DFT (PBEsol) predicts that Nb2CuC (P63/mmc) has a mean density of states in a window of roughly ±0.2 eV centred on E<sub>F</sub> of 0.720 states/eV per atom, a Voigt–Reuss–Hill shear modulus of 50.96 GPa, a Hill Young's modulus E<sub>H</sub> of 140.4 GPa, a single-crystal elastic constant C11 of 310.4 GPa, a single-crystal elastic constant C12 of 170.1 GPa and a single-crystal elastic constant C13 of 129.3 GPa.
vdW-DF2 gives InAl3N3As (R3m) (+0.75% biaxial strain in the (0001) plane) a mean density of states in a window of roughly ±0.2 eV centred on E<sub>F</sub> of 0.113 states/eV per atom, an E<sub>strain</sub> of 0.971 meV per atom and an average in-plane stress (σ<sub>xx</sub> + σ<sub>yy</sub>)/2 (tensile > 0) of 1.440 GPa.